DFT results

Within r²SCAN+rVV10, In3IBr2 (I4/mmm) is found to have a me* of 0.31 m0. Within r2SCAN, ErPaMoO6 (P42nm) is found to have a me* of 12.00 m0.